When MgZnY$_4$Sc$_2$N$_2$ (I4/mmm) is calculated with r²SCAN+D3(BJ) (remark: doubtful: the cell and its end members may not have kept one structure), the energy of mixing from MgY2ScN and ZnY2ScN in the P4/mmm structure is 9.619 meV/atom.